Ti4MoWSe2Te10 (space group Cm, No. 8) was studied in r²SCAN+rVV10, where its ρ equals 6.739 g cm⁻³, its average nearest-neighbor distance equals 2.652 Å, its unit-cell edge length a equals 13.88 Å, its lattice constant b equals 10.91 Å, its unit-cell parameter c equals 6.287 Å and its angle between the a and c axes of the conventional cell equals 99.46 °. A neutral P vacancy in CaRuFeP2 (space group I-4m2) (25-atom cell, from the pure elements) was studied in SevenNet-0 (machine-learned potential), where its E_form equals 2.85 eV.